DFT results

With DFT (PBEsol), we obtain for Rh2ZnGe (space group P4/mmm) a near-Fermi-level density of states (DOS, window half-width ≈ 0.2 eV) of 0.376 states/eV per atom, a Fermi-surface average of v_F of 4.519 10⁵ m/s, a Hill-averaged shear modulus G_H of 56.66 GPa, a VRH-averaged elastic modulus E of 155.6 GPa, an elastic stiffness constant C11 of 276.4 GPa and an elastic stiffness constant C12 of 181.4 GPa. With optB88-vdW, we obtain for Ba2CuZnGe2 (space group P-6m2) a near-Fermi-level density of states (DOS, window half-width ≈ 0.2 eV) of 0.530 states/eV per atom. Calculations on CsCl-type RhMn (on the lattice of RhGa) with SOGGA11 yield a near-Fermi-level density of states (DOS, window half-width ≈ 0.2 eV) of 0.832 states/eV per atom, a Fermi-surface average of v_F of 3.774 10⁵ m/s, a spin polarization P close to the Fermi level of 80.60 % and a maximum local spin moment of 3.428 μB. Measurements on unstrained RhMn (tetragonal CuAu (L1_0) type, P4/mmm) find an ordered moment of 2.3 μB (for Mn, 77 K, neutron diffraction). With DFT (PBEsol), we obtain for AuSbAs (space group P3m1) a near-Fermi-level density of states (DOS, window half-width ≈ 0.2 eV) of 0.480 states/eV per atom, a Hill-averaged shear modulus G_H of 33.30 GPa, a VRH-averaged elastic modulus E of 89.50 GPa, an elastic stiffness constant C11 of 134.0 GPa, an elastic stiffness constant C12 of 66.04 GPa and an elastic stiffness constant C13 of 83.62 GPa. With DFT (PBEsol), we obtain for Sc3NiCu2 (space group Cmmm) (at 4 GPa) a near-Fermi-level density of states (DOS, window half-width ≈ 0.2 eV) of 0.674 states/eV per atom. Calculations on IrRh2 (space group I4/mmm) with hybrid DFT (HSE06) yield a near-Fermi-level density of states (DOS, window half-width ≈ 0.2 eV) of 0.816 states/eV per atom and a Fermi-surface average of v_F of 7.064 10⁵ m/s. With r2SCAN-L, we obtain for B2 RuZr a near-Fermi-level density of states (DOS, window half-width ≈ 0.2 eV) of 0.298 states/eV per atom and a Fermi-surface average of v_F of 6.682 10⁵ m/s. Calculations on Sc2PdCu (space group P4/mmm) with optB88-vdW yield a near-Fermi-level density of states (DOS, window half-width ≈ 0.2 eV) of 0.736 states/eV per atom, a Fermi-surface average of v_F of 4.734 10⁵ m/s, a Hill-averaged shear modulus G_H of 38.47 GPa, a VRH-averaged elastic modulus E of 102.6 GPa, an elastic stiffness constant C11 of 141.2 GPa and an elastic stiffness constant C12 of 83.77 GPa. With r2SCAN+rVV10, we obtain for Mg2Sc6C (space group Fm-3m) a near-Fermi-level density of states (DOS, window half-width ≈ 0.2 eV) of 0.987 states/eV per atom. Calculations on MgSn2 (space group C2/m) with HISS (remark: doubtful: the k-mesh, or the interpolation on it, may be too coarse) yield a near-Fermi-level density of states (DOS, window half-width ≈ 0.2 eV) of 0.400 states/eV per atom and a Fermi-surface average of v_F of 12.78 10⁵ m/s. With DFT (r2SCAN), we obtain for 211 MAX phase V2AlC a near-Fermi-level density of states (DOS, window half-width ≈ 0.2 eV) of 0.543 states/eV per atom. Calculations on AgAl5 (space group C2/m) (on the lattice of NiAl5) with DFT (PBEsol) yield a near-Fermi-level density of states (DOS, window half-width ≈ 0.2 eV) of 0.368 states/eV per atom and a ρ_0λ averaged over transport directions of 7.157 10⁻¹⁶ Ω m². Calculations on AuInSn2 (space group P4mm) with DFT (r2SCAN) yield a near-Fermi-level density of states (DOS, window half-width ≈ 0.2 eV) of 0.434 states/eV per atom, a Fermi-surface average of v_F of 9.498 10⁵ m/s, a Drude ħω_p (rms average over x, y and z) of 8.830 eV, an intraband plasma energy for polarisation parallel to the basal plane of 9.201 eV, a c-axis Drude plasma frequency of 8.037 eV and a ρ_0λ averaged over transport directions of 8.476 10⁻¹⁶ Ω m². With AM05, we obtain for Sc4PAs3 (space group Cmmm) (+1.5% uniaxial strain along [010]) a near-Fermi-level density of states (DOS, window half-width ≈ 0.2 eV) of 0.134 states/eV per atom. Calculations on LaAuGa6 (space group P4/mmm) (-1% biaxial strain in the (100) plane) with r2SCAN+rVV10 yield a near-Fermi-level density of states (DOS, window half-width ≈ 0.2 eV) of 0.242 states/eV per atom. With hybrid DFT (HSE06), we obtain for Sr2MnSeO6 (space group I4/m) (remark: not the ground state) a near-Fermi-level density of states (DOS, window half-width ≈ 0.2 eV) of 0.029 states/eV per atom, a spin polarization P close to the Fermi level of 99.40 % and a maximum local spin moment of 2.962 μB.